amorphous InGaZnO4, O atom (bonded to 1 In and 2 Ga at 1.89 to 2.13 Å), non-defective cell, melt-quench realization 6 by r2SCAN with semicore states (remark: such values missed their lab check; a learned potential made the glass) -> quadrupole coupling C_Q of ¹⁷O -4.02 MHz